Simulation summary

Compound & Space group & Case & Theory & Remark & Calculated band gap [eV] & observed \\
\hline
Zr2VSe6 & R-3 & - & r2SCAN+D3(BJ) & - & 0.00 & - \\
rhombohedral In2O3 & - & - & r2SCAN & - & 1.77 & optical gap 3.7 eV (corundum (α)) \\
FePt3 & P63/mmc & (10-10) surface, 9.5 Å film & TASK & - & 0.00 & - \\
CdNaCsO2 & C2/c, No. 15 & - & HSE06 & - & 2.72 & - \\
(1 1 0) CoRuZrSc surface & P4mm, No. 99 & 6.7 Å thin film & HSE06 & - & 0.00 & - \\
Mn2NiO8 & P-3 & sheet, 2 layers & HISS & - & 2.35 & - \\
(11-20) ZnVSrF6 surface & P312, No. 149 & 8.1 Å thin film & PBEsol & - & 0.44 & - \\
BiGaMg2N4 & Pmc2_1, No. 26 & - & optPBE-vdW & doubtful: the gap is so narrow that the bands may be crossed or inverted & 0.07 & - \\
(11-20) AlGaPdLa surface & R3m, No. 160 & 6.4 Å thin film & HSE06 & - & 0.00 & - \\
Pd3Eu & - & (111) slab, t ≈ 7 Å, outermost Eu atoms replaced with La & HSE06 & - & 0.00 & - \\
(1 1 0) GaZnFe4 surface & C2/m, No. 12 & 7.0 Å thin film & HISS & - & 0.00 & - \\
(11-20) AlGaIrCa surface & R3m, No. 160 & 8.5 Å thin film & HSE06 & - & 0.00 & - \\
Pb2AlHf5 & I4/mcm, No. 140 & - & HSE06 & - & 0.00 & - \\
Al3InSe10 & P1 & - & r2SCAN+D3(BJ) & - & 1.78 & - \\
Zr4Ag3 & I4/mmm & - & PBEsol & - & 0.00 & - \\
FeGeO3 clinopyroxene & - & - & HSE06 & doubtful & 1.47 & - \\